Calculations on vanadium substituting for In in indium arsenide (neutral defect with 2 unpaired electrons, concentration 1 × 10²⁰ cm⁻³) with PBEsol (partly with r2SCAN force constants) + T-matrix and Boltzmann transport (remark: the same calculation in r2SCAN missed its lab check; leaves out scattering by the defect's spin or reorientation; the host's gap nearly or wholly closes in this functional) yield an average mass-only phonon-defect scattering rate at 0.5 THz of 0.023 ns⁻¹, an average mass-only phonon-defect scattering rate at 1 THz of 0.59 ns⁻¹, an average mass-only phonon-defect scattering rate at 1.5 THz of 11 ns⁻¹ and an average mass-only phonon-defect scattering rate at 2 THz of 24 ns⁻¹.
With HSE06 (partly with r2SCAN force constants) + T-matrix and Boltzmann transport, we obtain for the point defect Fe_Si in zinc-blende silicon carbide (defect charge +2, spin moment 2 μB, concentration 1·10²⁰ cm⁻³, neglecting scattering by free electrons and holes) (remark: the same calculation in r2SCAN missed its lab check on dopants that give free carriers; leaves out scattering by the defect's spin or reorientation; from a small supercell, whose images affect the defect strongly) an average mass-only phonon-defect scattering rate at 2 THz of 0.070 ns⁻¹, an average mass-only phonon-defect scattering rate at 3 THz of 0.42 ns⁻¹, an average mass-only phonon-defect scattering rate at 4 THz of 1.7 ns⁻¹, an average mass-only phonon-defect scattering rate at 6 THz of 21 ns⁻¹, an average mass-only phonon-defect scattering rate at 8 THz of 96 ns⁻¹ and an average mass-only phonon-defect scattering rate at 12 THz of 41 ns⁻¹.